First-principles data

With r2SCAN molecular dynamics, we obtain for one impact of a neutral 75 eV Ar atom on initially bare Si(100), with buckled dimers (p(2×2)), after adding 13.5 F per nm² (incident along the normal, aimed at a point 0.1 Å from the middle of the widest gap between the top atoms, on a line that passes 1.44 Å from F 0.5 Å below the top and 0.89 Å from Si 3.5 Å below the top, slab at 0 K, at the moment of the greatest force on the projectile) (remark: the slab is thin for this impact; one trajectory, not a mean) a vertical distance of the projectile below the host's top atom (negative above it) of 2.52 Å.